Calculated properties

V_O near the interface of nitrided SiO2 on Si(110) (within a-SiO2, 0.6 Å beyond interface 1, first shell of 2 Si) was studied in TASK (remark: one site in one model; shallow levels aren't counted), where its most stable charge state over the full Si bandgap equals 0.00 e. H interstitial in amorphous In-Ga-Sn-O (In:Ga:Sn = 4:1:1) (sample #5, 155 atoms) was studied in r²SCAN (remark: a learned potential made the glass; not checked against measurements; the RPA puts such levels lower in energy), where its charge transition level ε(+1/-1) below the CBM using the lowest-energy site of each charge state (-1 state restricted to the hydride) equals -1.63 eV. the gas-phase reaction SiHCl(NH2)2 + NH3 → SiH(NH2)3 + HCl was studied in transition-state theory with Eckart tunneling on ωB97M-V//ωB97X-D3(BJ) (remark: this method missed its lab check on rates), where its log10 of the high-pressure-limit rate constant (cm³ molecule⁻¹ s⁻¹) at 100 °C equals -17.9, its log10 of the high-pressure-limit rate constant (cm³ molecule⁻¹ s⁻¹) at 200 °C equals -17.2, its log10 of the high-pressure-limit rate constant (cm³ molecule⁻¹ s⁻¹) at 300 °C equals -16.7 and its log10 of the high-pressure-limit rate constant (cm³ molecule⁻¹ s⁻¹) at 400 °C equals -16.4. Within HSE06 ΔSCF on r²SCAN geometries, the O atom (of those within 4 Å) whose 1s level changes most at an O vacancy holding one H (charge +1) in amorphous In-Ga oxide (In:Ga = 2:1) (remark: not checked against measurements; a learned potential made the glass; some sites aren't minima in HSE06; some sites include a lasting rearrangement of the glass) is found to have a 1σ of the O 1s CLS (N = 24 sites) of 0.39 eV. wurtzite AlN with Ca on 16.7% of the cation sites and Ti on 16.7% of the cation sites ((0001) film at +3% biaxial strain, one quasi-random Al32Ca8Ti8N48 cell, uniform polarization reversal through the layered hexagonal structure) was studied in GGA-PBEsol (remark: not checked against measurements), where its polarization reversal barrier equals 123.3 meV per formula unit, its energy offset of the reversed-polarization state from the starting state, without dopant migration equals -6.4 meV per formula unit and its spontaneous polarization Ps (half the switched charge along c) equals 100.4 μC/cm². gaseous RuCl2(CO)2 (name: dicarbonyldichlororuthenium) was studied in G0W0@ωB97X-D3(BJ)//ωB97X-D3(BJ) (remark: not checked against measurements), where its IE of occupied level 7, numbered from the top with degenerate levels merged equals 13.5 eV, its IE of occupied level 8, numbered from the top with degenerate levels merged equals 17.0 eV, its IE of occupied level 9, numbered from the top with degenerate levels merged equals 17.3 eV, its IE of occupied level 10, numbered from the top with degenerate levels merged equals 17.5 eV, its IE of occupied level 11, numbered from the top with degenerate levels merged equals 17.8 eV and its IE of occupied level 12, numbered from the top with degenerate levels merged equals 20.3 eV. Within transition-state theory on r²SCAN+rVV10, a single Sn adatom at a close-packed step of Cu(100) (remark: this method missed its lab check on barriers; the prefactor is assumed, and may be tenfold off) is found to have a rate constant k(25 °C) per path for descent of the step by the exchange mechanism of 36000 s⁻¹, a rate constant k(100 °C) per path for descent of the step by the exchange mechanism of 1.3e+06 s⁻¹, a rate constant k(250 °C) per path for descent of the step by the exchange mechanism of 8.2e+07 s⁻¹ and a rate constant k(400 °C) per path for descent of the step by the exchange mechanism of 8e+08 s⁻¹. Within harmonic transition-state theory on RPBE//rev-vdW-DF2, WO2Cl2* → WOCl2* + O* over Si-terminated tetragonal WSi2(112) in the presence of 4.0 N(CH3)2 per nm² (periodic surface cell of 1.24 square nanometres) (remark: the surface itself rearranges; the layer rearranges into a higher form than its reference, and a lower one may exist; any barrier to entering the layer is left out; may be too fast, as any rise to the separated fragments isn't counted) is found to have a log10(reaction probability per collision from the gas) at 300 °C, site blocking by the layer ignored of -25.8. a 6-layer stack of BN in Ab Ca Ab Bc Ab Bc stacking (sites lettered from the bottom, anions in capitals) was studied in r²SCAN+rVV10, where its separation of the closest atomic planes of layers 1 and 2 (numbered bottom to top) equals 3.274 Å, its separation of the closest atomic planes of layers 2 and 3 (numbered bottom to top) equals 3.260 Å, its separation of the closest atomic planes of layers 3 and 4 (numbered bottom to top) equals 3.260 Å, its separation of the closest atomic planes of layers 4 and 5 (numbered bottom to top) equals 3.260 Å and its separation of the closest atomic planes of layers 5 and 6 (numbered bottom to top) equals 3.274 Å. Within r²SCAN+rVV10, the band of the antisymmetric C-H stretch of CH3 bonded to Al (6 modes per cell) at the reacting site after the step O-SiMe3* + [AlMe2(OiPr)]2 → O-Al2Me3(OiPr)2* + SiMe4 (earlier: SiMe3(NMe2) binds at O-H and loses NMe2 as HNMe2) on α-cristobalite SiO2(101) with a single-silanol density of 4.9 nm⁻² (slab model with a cell area of 1.6 nm²) (remark: such values missed their lab check in r2SCAN+rVV10; the product may have lower forms) is found to have a harmonic freq. (intensity-weighted avg.) of 3070 cm^-1, an anharmonic wavenumber ν̃_anh (Morse approximation) of 2941 cm^-1 and a harmonic wavenumber after deuteration (H → D) of 2268 cm^-1. Within PBEsol ΔSCF on r²SCAN+rVV10 geometries, an S atom (in CH3O3S; bonded to 3 O and C) of reacted MeSO3H (split into CH3O3S (on Ti) and H (on O)) on OH-terminated anatase TiO2(001) (4.7 terminal OH nm⁻²) (0.78 nm⁻² coverage) (remark: not checked against measurements; the real surface's full reconstruction is left out; other products may be lower) is found to have a S 2p3/2 core-level shift relative to S bonded to 3 O and C in gas-phase MeSO3H of -0.77 eV. Within r²SCAN, a F substitutional on C paired with a Ti substitutional on Si in 4H-SiC (No. 186) (4H host, complex of charge +3 spanning the C site (4 Si atoms 1.88–1.90 Å away) and the Si site (4 C atoms 1.88–1.89 Å away)) (remark: such values missed their lab check) is found to have an initial-state C 1s core-level binding-energy shift relative to the perfect crystal, averaged over 2 atoms 2.5 Å from the defect center of 1.02 eV, a Si 2p binding energy shift relative to defect-free bulk in the initial-state approximation (single atom 2.5 Å from the defect centre) of 2.17 eV, a C 1s binding energy shift relative to defect-free bulk in the initial-state approximation (single atom 2.6 Å from the defect centre) of 0.99 eV, an initial-state Si 2p core-level binding-energy shift relative to the perfect crystal, averaged over 2 atoms 2.7 Å from the defect center of 2.07 eV, a C 1s binding energy shift relative to defect-free bulk in the initial-state approximation (single atom 3.0 Å from the defect centre) of 1.76 eV and a carbon 1s initial-state core-level shift (CLS) in binding energy with respect to the pristine crystal, for the one atom with the lower value among 2 inequivalent types 3.1 Å from the center of the defect of 1.36 eV.